Simulation summary

[r2SCAN meta-GGA] CoIr6Zn (C2/m): principal component of the electric field gradient at the cobalt site = 4.99 ×10²¹ V/m², quadrupole asymmetry parameter for cobalt = 0.23, magnitude of C_Q(Co) = 50.7 MHz, highest nuclear quadrupole resonance frequency of cobalt = 10.8 MHz, principal component of the electric field gradient at the zinc site = -0.20 ×10²¹ V/m², quadrupole asymmetry parameter for zinc = 0.32
[r2SCAN meta-GGA] Ni5As2 (P63cm): formation energy = -0.21 eV atom⁻¹; vs experimental value: formation enthalpy -251.1 kJ/mol (single crystal, 298.15 K)